{"formula": "Cu2 Ge1 Hg1 S2 Se2", "sg": "C2", "case": "carriers: holes, per-atom: 0.1", "xc": "r²SCAN", "SC transition temperature (r2SCAN, hole-doped, 0.1 h⁺/atom) [K]": 0.0, "superconducting critical temperature T_c at a hole doping of 0.1 per atom (anisotropic theory, r2SCAN) [K]": 0.0, "r2SCAN electron-phonon coupling constant λ at a doping of 0.1 holes per atom": 0.29, "logarithmic average frequency of the Eliashberg function α²F(ω) from r2SCAN with 0.1 doped holes per atom [meV]": 11.3}
{"formula": "ordered Sn0.5Si0.5C", "sg": "Pna21", "case": "carriers: holes, per-atom: 0.1", "xc": "r²SCAN", "SC transition temperature (r2SCAN, hole-doped, 0.1 h⁺/atom) [K]": 0.7, "superconducting critical temperature T_c at a hole doping of 0.1 per atom (anisotropic theory, r2SCAN) [K]": 0.7, "r2SCAN electron-phonon coupling constant λ at a doping of 0.1 holes per atom": 0.35, "logarithmic average frequency of the Eliashberg function α²F(ω) from r2SCAN with 0.1 doped holes per atom [meV]": 44.6}
{"formula": "Ag2 Ge1 Hg1 S3 Se1", "sg": "Pmn21", "case": "carriers: holes, per-atom: 0.1", "xc": "r²SCAN", "SC transition temperature (r2SCAN, hole-doped, 0.1 h⁺/atom) [K]": 0.2, "superconducting critical temperature T_c at a hole doping of 0.1 per atom (anisotropic theory, r2SCAN) [K]": 0.2, "r2SCAN electron-phonon coupling constant λ at a doping of 0.1 holes per atom": 0.37, "logarithmic average frequency of the Eliashberg function α²F(ω) from r2SCAN with 0.1 doped holes per atom [meV]": 7.8}
{"formula": "Ag1 B1 Hg2 Se4", "sg": "I-42m", "case": "carriers: holes, per-atom: 0.1", "xc": "r²SCAN", "SC transition temperature (r2SCAN, hole-doped, 0.1 h⁺/atom) [K]": 0.3, "superconducting critical temperature T_c at a hole doping of 0.1 per atom (anisotropic theory, r2SCAN) [K]": 0.4, "r2SCAN electron-phonon coupling constant λ at a doping of 0.1 holes per atom": 0.40, "logarithmic average frequency of the Eliashberg function α²F(ω) from r2SCAN with 0.1 doped holes per atom [meV]": 8.7}
{"formula": "AgZnGaTe3", "sg": "C2221", "case": "carriers: holes, per-atom: 0.1", "xc": "r²SCAN", "SC transition temperature (r2SCAN, hole-doped, 0.1 h⁺/atom) [K]": 0.0, "superconducting critical temperature T_c at a hole doping of 0.1 per atom (anisotropic theory, r2SCAN) [K]": 0.0, "r2SCAN electron-phonon coupling constant λ at a doping of 0.1 holes per atom": 0.33, "logarithmic average frequency of the Eliashberg function α²F(ω) from r2SCAN with 0.1 doped holes per atom [meV]": 6.9}
{"formula": "Al2SnTe", "sg": "I-42d", "case": "carriers: holes, per-atom: 0.1", "xc": "r²SCAN", "SC transition temperature (r2SCAN, hole-doped, 0.1 h⁺/atom) [K]": 5.7, "superconducting critical temperature T_c at a hole doping of 0.1 per atom (anisotropic theory, r2SCAN) [K]": 5.8, "r2SCAN electron-phonon coupling constant λ at a doping of 0.1 holes per atom": 0.85, "logarithmic average frequency of the Eliashberg function α²F(ω) from r2SCAN with 0.1 doped holes per atom [meV]": 10.4}
{"formula": "Ag1 Cu1 Si1 Te4 Zn1", "sg": "I-4", "case": "carriers: holes, per-atom: 0.1", "xc": "r²SCAN", "SC transition temperature (r2SCAN, hole-doped, 0.1 h⁺/atom) [K]": 0.6, "superconducting critical temperature T_c at a hole doping of 0.1 per atom (anisotropic theory, r2SCAN) [K]": 0.7, "r2SCAN electron-phonon coupling constant λ at a doping of 0.1 holes per atom": 0.44, "logarithmic average frequency of the Eliashberg function α²F(ω) from r2SCAN with 0.1 doped holes per atom [meV]": 9.3}
{"formula": "ordered HgTe0.25S0.75", "sg": "I-42m", "case": "carriers: holes, per-atom: 0.1", "xc": "r²SCAN", "SC transition temperature (r2SCAN, hole-doped, 0.1 h⁺/atom) [K]": 0.0, "superconducting critical temperature T_c at a hole doping of 0.1 per atom (anisotropic theory, r2SCAN) [K]": 0.0, "r2SCAN electron-phonon coupling constant λ at a doping of 0.1 holes per atom": 0.27, "logarithmic average frequency of the Eliashberg function α²F(ω) from r2SCAN with 0.1 doped holes per atom [meV]": 5.6}